Simulation summary

With r2SCAN+rVV10, we obtain for tetragonal lanthanum manganese carbide LaMnC (P4/nmm, #129) a ρ_calc of 6.54 g cm⁻³, an energy above the convex hull of competing phases of 52 meV atom⁻¹, a cohesive energy (E_coh) of 5.31 eV per atom and an electronic density of states at the Fermi level N(EF) of 0.65 per eV per atom.

Calculations on orthorhombic SbScTe(001) surface (Pnma, #62) with r2SCAN (remark: perhaps lowered by a distortion) yield a surface energy per unit area of 0.51 J/m2.

Calculations on monoclinic FeAsO4 (P21/c) with HSE06 yield a calculated electronic band gap of 4.15 eV.

Calculations on orthorhombic CdCu2S2SiTe2 (Fmm2, #42) with r2SCAN yield a modulus of elasticity in shear of 25 GPa and an E-modulus of 66 GPa.